[r2SCAN+rVV10] otherwise hydrogen-terminated 4H-SiC(0001) surface with steps one bilayer high, reaction SiHCl3(g) → SiCl3* + H* (dissociative adsorption; SiCl3 goes to the Si atom and H to the C atom) at an atom of a step's edge and a top atom bonded to it (bare C and bare Si), 2.62 nm² surface cell: Si–Si distance for the bond formed in the reaction, in the product = 2.41 Å, bond distance of the new H-C bond in the product state = 1.10 Å